DFT results

## cubic nickel cadmium boride (Ni6Cd2B) (space group No. 225)
GGA-PBE results
volume per atom: 12.2 A^3/atom

## Na4HgAs2 (space group R-3m)
r2SCAN+rVV10 results
volume per atom: 27.6 A^3/atom

## monoclinic Cr2Cu2O7Cl2 (space group No. 5), element: Li
the filling of voids (a learned potential's choice of filling) results
lithium uptake in atoms per formula unit: 1

## tetragonal potassium mercury oxide (K2HgO2) (space group No. 139), ISPIN = 1
GGA-PBE results
calculated band gap: 2.19 eV

## rhombohedral zirconium iodide (ZrI2) (space group No. 148)
r2SCAN+rVV10 results
ρ: 5.60 g/cm^3
energy above the lowest-energy combination of other phases: 69 meV/atom
crystal binding energy relative to isolated atoms: 3.94 eV/atom

## hexagonal yttrium hafnium nitride (YHf4N5) (space group No. 194)
r²SCAN results
calculated band gap: 0.00 eV

## rhombohedral Br2N2H6 (space group No. 166)
r2SCAN+D4 results
net magnetization: 0.00 μB/atom

## LiCrS2 (space group R-3m)
GGA-PBE results
net magnetization: 0.00 μB/atom